intermetallic W2Ru2Cu3Ni (Fmmm, No. 69) by AM05 -> D(E) averaged from about 0.4 eV below to about 0.4 eV above E_F 0.748 states/eV per atom
AuCu2GaTe4 (gold copper gallium telluride) (I-42m, No. 121), Cd substituting for Ga, 1 in 4 by LDA -> D(E) averaged from about 0.4 eV below to about 0.4 eV above E_F 0.559 states/eV per atom
MgWRh6 (P4/mmm) by vdW-DF2 -> D(E) averaged from about 0.4 eV below to about 0.4 eV above E_F 0.843 states/eV per atom
CuNb2C MAX phase by r2SCAN -> D(E) averaged from about 0.4 eV below to about 0.4 eV above E_F 0.624 states/eV per atom
boron carbide (B13C2), Ga substituting for B (next to 5 B and 1 C), 1 in 52 by HSE06 -> D(E) averaged from about 0.4 eV below to about 0.4 eV above E_F 0.086 states/eV per atom
Y8CSe3S4 (R-3m), neutral S vacancy (site 2 of 2), 32-atom cell by HSE06 -> D(E) averaged from about 0.4 eV below to about 0.4 eV above E_F 0.325 states/eV per atom
intermetallic IrPt7Ni2 (Cm, No. 8) by SOGGA (remark: doubtful: the average over energy may be far from the value at the Fermi level itself, and can even change the other way) -> D(E) averaged from about 0.4 eV below to about 0.4 eV above E_F 1.488 states/eV per atom
Fe4Sn3Ge (iron tin germanide) (P4/mmm, No. 123) by PBEsol -> D(E) averaged from about 0.4 eV below to about 0.4 eV above E_F 0.852 states/eV per atom
La5Ti2O12 (lanthanum titanium oxide) (C2/m, No. 12), neutral Ti vacancy, 38-atom cell by AM05 -> D(E) averaged from about 0.4 eV below to about 0.4 eV above E_F 1.032 states/eV per atom
intermetallic MnIrPt2 (P4/mmm, No. 123), neutral antisite Mn on the Pt sublattice, 32-atom cell by r2SCAN -> D(E) averaged from about 0.4 eV below to about 0.4 eV above E_F 0.747 states/eV per atom, near-E_F spin polarization 5.90 %, total magnetic moment per cell 2.963 μB, max. atomic spin moment m_s 3.998 μB
intermetallic TiAu3Zn2 (P4/mmm, No. 123) by PBEsol -> D(E) averaged from about 0.4 eV below to about 0.4 eV above E_F 0.522 states/eV per atom, near-E_F spin polarization 5.19 %, max. atomic spin moment m_s 0.621 μB
Ta2MoN3 (tantalum molybdenum nitride) (P-6m2, No. 187) by LDA -> D(E) averaged from about 0.4 eV below to about 0.4 eV above E_F 0.331 states/eV per atom
Ag7Sn (Fm-3m) by LDA (remark: doubtful) -> D(E) averaged from about 0.4 eV below to about 0.4 eV above E_F 0.301 states/eV per atom
LaFeIn5 (P4/mmm), neutral H interstitial, 28-atom cell by PBEsol (remark: not the ground state; doubtful) -> D(E) averaged from about 0.4 eV below to about 0.4 eV above E_F 0.551 states/eV per atom, near-E_F spin polarization -3.04 %, total magnetic moment per cell 0.363 μB, max. atomic spin moment m_s 1.922 μB
Cu2AlS3 (Cc) by SCAN+rVV10 -> D(E) averaged from about 0.4 eV below to about 0.4 eV above E_F 0.506 states/eV per atom
intermetallic YAgPd4Bi2 (P4/mmm, No. 123) by PBEsol -> D(E) averaged from about 0.4 eV below to about 0.4 eV above E_F 0.482 states/eV per atom, formation energy referenced to the P4/mmm phases of YPd2Bi and AgPd2Bi -9.924 meV/atom
Ca2IrSi (calcium iridium silicide) (R3m, No. 160) by rSCAN -> D(E) averaged from about 0.4 eV below to about 0.4 eV above E_F 0.693 states/eV per atom
TiTa2Ru6Al3 (P-3m1) by r2SCAN+SOC -> D(E) averaged from about 0.4 eV below to about 0.4 eV above E_F 0.477 states/eV per atom
Fe3Ge (Fm-3m), Ag substituting for Fe (next to 4 Fe and 4 Ge), 16.7% Ag by PBEsol -> D(E) averaged from about 0.4 eV below to about 0.4 eV above E_F 0.720 states/eV per atom, near-E_F spin polarization -20.25 %, total magnetic moment per cell 9.514 μB, max. atomic spin moment m_s 2.544 μB
intermetallic YPt4GaAl2 (R-3m, No. 166), neutral Ga vacancy, 32-atom cell by HSE12 -> D(E) averaged from about 0.4 eV below to about 0.4 eV above E_F 0.268 states/eV per atom
Ca2Ru2O7 (calcium ruthenium oxide) (I4_1/amd, No. 141), Pb substituting for Ru, 1 in 8 by vdW-DF2 -> D(E) averaged from about 0.4 eV below to about 0.4 eV above E_F 0.711 states/eV per atom
MnGaGe (manganese gallium germanide) (P4/nmm, No. 129) by r2SCAN -> D(E) averaged from about 0.4 eV below to about 0.4 eV above E_F 0.455 states/eV per atom, near-E_F spin polarization -21.29 %, max. atomic spin moment m_s 3.369 μB; vs experiment: ordered moment 1.66 μB (Cu2Sb type, for Mn, M(I) site)
C11b AlCr2 (I4/mmm, No. 139), Ir substituting for Al, 1 in 9 by r2SCAN+rVV10 -> D(E) averaged from about 0.4 eV below to about 0.4 eV above E_F 0.788 states/eV per atom
TaNb4Si3 (tantalum niobium silicide) (I4/mcm, No. 140) by BEEF-vdW -> D(E) averaged from about 0.4 eV below to about 0.4 eV above E_F 0.563 states/eV per atom
intermetallic Ti12Hf3In (Imm2, No. 44) by SCAN+rVV10 -> D(E) averaged from about 0.4 eV below to about 0.4 eV above E_F 1.158 states/eV per atom
TaNbRu4Co2 (Pmm2), neutral Co-on-Ta antisite, 32-atom cell by r2SCAN+rVV10 -> D(E) averaged from about 0.4 eV below to about 0.4 eV above E_F 0.947 states/eV per atom, near-E_F spin polarization -18.53 %, total magnetic moment per cell 15.41 μB, max. atomic spin moment m_s 1.986 μB
YMnGe (Pnma), neutral Y vacancy, 24-atom cell by r2SCAN+rVV10 -> D(E) averaged from about 0.4 eV below to about 0.4 eV above E_F 0.539 states/eV per atom, near-E_F spin polarization 4.69 %, total magnetic moment per cell 1.151 μB, max. atomic spin moment m_s 4.059 μB
SnCd4S3Te2 (Cm, No. 8), neutral Cd vacancy (site 2 of 4), 30-atom cell by r2SCAN -> D(E) averaged from about 0.4 eV below to about 0.4 eV above E_F 0.196 states/eV per atom
Sr4TiCoO8 (Cmmm) by SOGGA (remark: doubtful: the average over energy may be far from the value at the Fermi level itself, and can even change the other way) -> D(E) averaged from about 0.4 eV below to about 0.4 eV above E_F 0.324 states/eV per atom
Co2ZrSi2 (cobalt zirconium silicide) (I4/mmm, No. 139), Be substituting for Co, 1 in 10 by r2SCAN+rVV10 -> D(E) averaged from about 0.4 eV below to about 0.4 eV above E_F 0.494 states/eV per atom
intermetallic TaW2Mo4 (I4mm, No. 107), neutral antisite W on the Ta sublattice, 35-atom cell by HSE06 -> D(E) averaged from about 0.4 eV below to about 0.4 eV above E_F 0.348 states/eV per atom
Nb6CP2 (C2/m, No. 12), neutral Nb vacancy (15-fold site), 27-atom cell by r2SCAN -> D(E) averaged from about 0.4 eV below to about 0.4 eV above E_F 0.418 states/eV per atom